{"formula": "ScIr7", "sg": "Fm-3m, no. 225", "case": "(110) surface", "xc": "DFT-r2SCAN", "E_surf [J m⁻²]": 2.8}
{"formula": "SrAcAl", "sg": "P6_3/mmc, no. 194", "case": "(0001) surface", "xc": "DFT-r2SCAN", "remark": "perhaps lowered by a distortion", "E_surf [J m⁻²]": 0.7}
{"formula": "Al", "sg": "Fm-3m", "case": "(110) surface", "xc": "r²SCAN+rVV10", "E_surf [J m⁻²]": 1.3, "measured": "Al (Fm-3m): mean surface energy 1.14 J/m² (at 23-32% of melting temperature, possibly oxidized surface, void annealing)"}
{"formula": "TiWSi", "sg": "Pnma, no. 62", "case": "(101) surface", "xc": "DFT-r2SCAN", "E_surf [J m⁻²]": 2.5}
{"formula": "YPd2Si2", "sg": "I4/mmm", "case": "(114) surface", "xc": "DFT-r2SCAN", "E_surf [J m⁻²]": 1.5}
{"formula": "CsPrZnSe3", "sg": "Cmcm, no. 63", "case": "(011) surface", "xc": "r²SCAN+rVV10", "E_surf [J m⁻²]": 0.5}
{"formula": "Ti5Ga3", "sg": "I4/mcm", "case": "(112) surface", "xc": "DFT-r2SCAN", "E_surf [J m⁻²]": 1.9}
{"formula": "Er2B4C", "sg": "Immm, no. 71", "case": "(102) surface", "xc": "DFT-r2SCAN", "E_surf [J m⁻²]": 1.9}
{"formula": "C4H4N2S2", "sg": "P2_1/c, no. 14", "case": "(010) surface", "xc": "r²SCAN+rVV10", "E_surf [J m⁻²]": 0.2}
{"formula": "A15 Ti3Ir", "case": "(310) surface", "xc": "r²SCAN+rVV10", "E_surf [J m⁻²]": 2.6}
{"formula": "GaAl2P3", "sg": "Cc", "case": "(33-1) surface", "xc": "DFT-r2SCAN", "E_surf [J m⁻²]": 1.0}
{"formula": "palmierite-type Ba3Nb2O8", "case": "(01-12) surface", "xc": "DFT-r2SCAN", "E_surf [J m⁻²]": 0.7}
{"formula": "Ag16MgCd7Si8S32", "sg": "Cm", "case": "(31-1) surface", "xc": "DFT-r2SCAN", "remark": "perhaps lowered by a distortion", "E_surf [J m⁻²]": 0.5}
{"formula": "ZrTi12Sn3O32", "sg": "C2, no. 5", "case": "(021) surface", "xc": "DFT-r2SCAN", "E_surf [J m⁻²]": 1.3}
{"formula": "hexagonal YGaO3", "sg": "P63cm", "case": "(10-10) surface", "xc": "DFT-r2SCAN", "E_surf [J m⁻²]": 1.1}
{"formula": "Zn4TeSe2S", "sg": "I-42m, no. 121", "case": "(001) surface", "xc": "DFT-r2SCAN", "E_surf [J m⁻²]": 0.6}
{"formula": "BaPt2Ga3", "sg": "Cmcm", "case": "(130) surface", "xc": "DFT-r2SCAN", "E_surf [J m⁻²]": 0.9}
{"formula": "VSCl", "sg": "C2/m, no. 12", "case": "(100) surface", "xc": "r²SCAN+D4", "E_surf [J m⁻²]": 0.1}
{"formula": "CuInSeS", "sg": "I212121", "case": "(011) surface", "xc": "DFT-r2SCAN", "E_surf [J m⁻²]": 0.5}
{"formula": "Ca2HfO4", "sg": "Pbca, no. 61", "case": "(001) surface", "xc": "DFT-r2SCAN", "E_surf [J m⁻²]": 1.0}
{"formula": "DyIr2Si2", "sg": "I4/mmm, no. 139", "case": "(105) surface", "xc": "DFT-r2SCAN", "E_surf [J m⁻²]": 1.9}
{"formula": "Sr3MoO6", "sg": "R-3, no. 148", "case": "(10-14) surface", "xc": "r²SCAN+rVV10", "E_surf [J m⁻²]": 1.0}
{"formula": "Sc2AlH2", "sg": "I4/mmm, no. 139", "case": "(102) surface", "xc": "DFT-r2SCAN", "E_surf [J m⁻²]": 1.4}
{"formula": "Rb2NaFeF6", "sg": "Fm-3m", "case": "(311) surface", "xc": "r²SCAN+U", "E_surf [J m⁻²]": 0.5}
{"formula": "ferrielectric copper indium phosphorus sulfide", "case": "(010) surface", "xc": "DFT-r2SCAN", "remark": "perhaps lowered by a distortion", "E_surf [J m⁻²]": 0.3}
{"formula": "Mn14FeGa", "sg": "Cmmm, no. 65", "case": "(110) surface", "xc": "DFT-r2SCAN", "E_surf [J m⁻²]": 1.7}
{"formula": "Cu2MgSiTe3S", "sg": "Cm, no. 8", "case": "(11-2) surface", "xc": "r²SCAN+rVV10", "E_surf [J m⁻²]": 0.5}
{"formula": "ErAsTe", "sg": "Pnma, no. 62", "case": "(102) surface", "xc": "r²SCAN+rVV10", "remark": "may be polar", "E_surf [J m⁻²]": 0.9}
{"formula": "ScCu6Si2", "sg": "P4/mmm, no. 123", "case": "(113) surface", "xc": "DFT-r2SCAN", "E_surf [J m⁻²]": 1.5}
{"formula": "Ca35TaN12Te18", "sg": "P1", "case": "(-111) surface", "xc": "r²SCAN+rVV10", "E_surf [J m⁻²]": 0.8}
{"formula": "ThFe4Co", "sg": "P-6m2", "case": "(21-31) surface", "xc": "DFT-r2SCAN", "E_surf [J m⁻²]": 2.1}
{"formula": "2H-tantalum disulphide", "case": "(0001) surface", "xc": "rev-vdW-DF2", "E_surf [J m⁻²]": 0.2}